[r²SCAN] TaFeP (Pnma, No. 62), (001) surface plane, NM calculation: work function Φ = 4.25 eV
[r²SCAN+rVV10] cobalt monoarsenide (P6_3/mmc, No. 194), (10-10) surface plane: work function Φ = 5.15 eV
[r²SCAN] Ti4SiC2 (Cmcm), (130) surface: work function Φ = 4.15 eV
[r²SCAN] Fe3NiN (Pm-3m), (110) surface: work function Φ = 3.72 eV
[r²SCAN] L12 scandium trialuminide, (110) surface plane: work function Φ = 4.00 eV
[r²SCAN] orthorhombic nickel monogermanide (Pnma, No. 62), (111) surface plane, NM calculation: work function Φ = 4.66 eV
[r²SCAN] D0a Cu3Al, (100) surface plane: work function Φ = 4.89 eV
[r²SCAN] TaPt3 (Pmmn, No. 59), (100) surface plane: work function Φ = 5.08 eV
[r²SCAN] YPtCu (Pnma, No. 62), (210) surface plane: work function Φ = 3.53 eV
[r²SCAN] ThSc2 (R-3m, No. 166), (01-15) surface plane: work function Φ = 3.43 eV
[GGA-PBEsol] D03 Fe3Ga (Fm-3m), (311) surface: work function Φ = 4.15 eV
[r²SCAN] BaNi2Zn9 (I4_1/amd, No. 141), (112) surface plane, NM calculation: work function Φ = 3.63 eV
[r²SCAN] rock-salt lanthanum monobismuthide, (100) surface plane: work function Φ = 3.77 eV
[r²SCAN] Sc2CuSi3 (Fmmm, No. 69), (102) surface plane: work function Φ = 4.26 eV
[r²SCAN] MnFeGa (Pnma, No. 62), (010) surface plane: work function Φ = 4.43 eV
[r²SCAN] SrPd3P2 (C2/m, No. 12), (31-2) surface plane: work function Φ = 3.75 eV